[r2SCAN-L] ZnO (zinc oxide) (space group Pnma, #62), (100) surface, thickness t = 19.8 Å: electron affinity χ = 4.69 eV [experiment: ZnO (wurtzite, P63mc): electron affinity 4.35 eV]
[r2SCAN] ScTlGeCl₆ (space group P312, #149), (112̄0) surface, thickness t = 6.7 Å: electron affinity χ = 3.52 eV
[PBEsol] ZnBi₂O₄ (zinc bismuth oxide) (space group C2/m, #12), (010) surface, thickness t = 3.4 Å: electron affinity χ = 3.70 eV
[HSEsol] Sr₂UCu₂S₅ (strontium uranium copper sulfide) (space group C2/m, #12), (010) surface, thickness t = 3.9 Å: electron affinity χ = 2.45 eV
[HSE06] Cs2IrOCl5 (space group Cmcm), (001) surface, 12.9 Å film: electron affinity χ = 4.58 eV
[PBEsol+SOC] Ba₂CdB₂O₆, film with its surfaces parallel to the (100) planes, film thickness ~8 Å: electron affinity χ = 1.56 eV
[PBEsol] Ca2MgAsSb (space group Cmc21), (100) surface, 6.6 Å film: electron affinity χ = 3.58 eV
[LDA] RbSrCl₂Br (space group P4/mbm, #127), (101) surface, thickness t = 7.0 Å (remark: doubtful: the cells may differ in a second way, such as a distortion that only some of them made, so their differences needn't come from the stated change): electron affinity χ = 2.02 eV